r2SCAN ΔSCF on r2SCAN+rVV10 geometries predicts that an O atom (bonded to C, and to Ti of the surface; one of 2 alike) of intact adsorbed CO2 on clean TiN(100) slab (coverage 0.86 per nm²) (remark: its lab check passed, but had no case like this) has a core-level O 1s binding energy (from the Fermi level, calibrated to one measured line) of 531.47 eV.
PBEsol ΔSCF on r2SCAN+rVV10 geometries gives a surface O atom (bonded to 5 Al; 2.2 Å below the adsorbate-free surface's top heavy atom; one of 2 alike) beside reacted AlHMe2 (split into CH3Al (on O), H (on Al) and CH3 (on Al)) on clean α-Al<sub>2</sub>O<sub>3</sub>(0001) (coverage 0.73 per nm²) (remark: its lab check passed, but had no case like this; other products may be lower) a core-level O 1s binding energy (from the vacuum level of the adsorbate-free surface, calibrated to one measured line) of 535.84 eV and a core-level O 1s binding-energy shift (relative to the substrate's own line) of 0.37 eV.
r2SCAN ΔSCF on r2SCAN+rVV10 geometries predicts that a surface O atom (bonded to 2 Hf, and to Hf of the adsorbate; 0.7 Å below the adsorbate-free surface's top heavy atom) beside the adsorbed product of the step (O)2Hf(C5H5)(NMe2)* + H2O → (O)2Hf(C5H5)(OH)* + HNMe2 (earlier: HfCp(NMe2)3 binds at O-H and loses NMe2 as HNMe2, then the grafted group loses NMe2 as HNMe2 to another O-H) on OH-terminated m-HfO<sub>2</sub>(-111) (terminal OH: 2.3 nm⁻², bridging OH: 2.3 nm⁻²) (coverage 0.76 per nm²) (remark: its lab check passed, but had no case like this; the product may have lower forms) has a core-level O 1s binding energy (from the vacuum level of the adsorbate-free surface, calibrated to one measured line) of 535.11 eV, a core-level O 1s binding-energy shift (relative to the substrate's own line) of -0.10 eV, an initial-state part of the O 1s shift (relative to the substrate's own line) of -0.18 eV and a final-state (screening) part of the O 1s shift (relative to the substrate's own line) of 0.08 eV.
r2SCAN ΔSCF on r2SCAN+rVV10 geometries predicts that an O atom (bonded to H, and to Ir of the surface) of intact adsorbed OH on Ir(111) with one fcc-bound O atom per four top-layer Ir atoms (2×2 periodicity) (coverage 0.98 per nm²) has a core-level O 1s binding energy (from the Fermi level, calibrated to one measured line) of 529.43 eV.